When SrIn<sub>2</sub>SbP [P6<sub>3</sub>mc] is calculated with GGA-PBE, the shear modulus (Hill average) is 24.26 GPa, the Young's modulus (Hill average) is 60.41 GPa, the elastic constant C11 is 72.34 GPa, the elastic constant C12 is 22.01 GPa, the elastic constant C13 is 23.20 GPa and the elastic constant C33 is 73.59 GPa. When ordered GaTe0.25Se0.25S0.5 [#156] (under uniaxial strain of +2% in the [1-100] direction) is calculated with HSE, the calculated band gap is 0.72 eV. When InGa<sub>3</sub>Al<sub>2</sub>P<sub>6</sub> [P-4m2] is calculated with PET-OMat-S (machine-learned potential), the volume is 21.7 Å³/atom. When barium iodide [P-3m1] is calculated with HSE06@PBE, the calculated band gap is 4.34 eV. When CdCl2-type nickel chloride (under biaxial strain of -3% in the (0001) plane) is calculated with r²SCAN+rVV10, the hole mass (harmonic mean over directions) is 1.081 m_e, the largest spin moment on one atom is 1.547 μB, the energy relative to the unstrained cell is 16.28 meV/atom and the mean in-plane stress, positive in tension is -4.393 GPa. Experimentally, unstrained NiCl2 (CdCl2 type, R-3m) has an ordered moment of 2.11 μB (for Ni). We ran LDA on Zr<sub>2</sub>N<sub>2</sub>O [I4/mmm] (1.5 GPa) and found that its volume is 17.0 Å³/atom. We ran PET-OMat-S (machine-learned potential) on titanium aluminide [Cmcm] and found that its volume is 16.6 Å³/atom. When PdCuAuSn [Pmm2] (under biaxial strain of -1.2% in the (100) plane) is calculated with GGA-PBEsol, the calculated band gap is 0.00 eV. When Sr<sub>2</sub>HfTiO<sub>6</sub> [Fm-3m] is calculated with mBJ, the mean electron mass is 0.94 m_e. When LuGaO<sub>3</sub> [P6<sub>3</sub>/mmc] (-3.6% strain along [1-100], no Poisson relaxation) is calculated with GGA-PBEsol (remark: without LO-TO splitting), the top optical phonon is 726 cm-1. We ran GGA-PBEsol on NbNi9Al2 [P4/mmm] (+1.5% uniaxial strain along [100]) (remark: doubtful) and found that its density of states within about 0.4 eV of the Fermi level is 0.504 states/eV per atom. When H4SnN2F2 [C2/m] is calculated with GW (G0W0 from PBE), the calculated band gap is 5.54 eV. When In2Ga3Sb5 [R3m] is calculated with r²SCAN, the lattice constant a is 4.457 Å, the lattice constant c is 54.76 Å, the density is 5.540 g/cm³ and the mean distance to the nearest neighbour is 2.701 Å. When cesium silver antimony chloride [P4/mmm] (6 GPa) is calculated with GGA-PBE, the lattice constant a is 5.136 Å, the lattice constant c is 10.34 Å, the density is 4.311 g/cm³, the mean distance to the nearest neighbour is 2.736 Å and the mean distance from the Cl site to its 2 nearest neighbours is 2.574 Å. When Sr2TiTaO6 [P4/mmm] (+1.5% shear strain between [110] and [001]) is calculated with GGA-PBE, the density of states within about 0.2 eV of the Fermi level is 0.221 states/eV per atom, the energy relative to the unstrained cell is 0.739 meV/atom and the shear stress is 1.230 GPa. We ran CHGNet 0.3.0 (machine-learned potential) on B2 ruthenium aluminide (under biaxial strain of -1% in the (111) plane) (remark: without LO-TO splitting) and found that its top optical phonon is 170 cm-1.